Simulation summary

Compound; Space group; Case; Method; Remark; E_f [eV]
WCo3; Pm-3m, #221; B(i)^×, 32-atom supercell, elemental reference states; SevenNet-l3i5 (machine-learned potential); -; 0.19
Ga4SbAs3; P-43m, #215; Ga(Sb)^×, 32-atom supercell, elemental reference states; MACE-MPA-0 (machine-learned potential); -; 0.63
NbS2; -; neutral Nb vacancy in a sheet, 36-atom cell, S-rich; r2SCAN+SOC; doubtful: it includes the strain energy of another functional's geometry; 2.55
TiSiC2; P63mc, #186; C(Si)^×, 32-atom supercell, elemental reference states; revPBE; doubtful: it includes the strain energy of another functional's geometry; 4.37
Cd2AsP3; C2, #5; P(i)^×, 24-atom supercell, elemental reference states; GGA-PBEsol; -; 1.70
W2S3Se; P3m1, #156; Se(W)^× (next to 6 S), 24-atom supercell, elemental reference states; PBE+rVV10L; doubtful: it includes the strain energy of another functional's geometry; 5.99
RuNiAl2; Fm-3m; neutral Al-on-Ru antisite, 32-atom cell, from the pure elements; GGA-PBEsol; -; 1.87
orthorhombic PdSe2; -; Li(i)^×, 24-atom supercell, Se-rich conditions; PET-MAD-S 1.6 (machine-learned potential); doubtful: it includes the strain energy of another functional's geometry; -0.51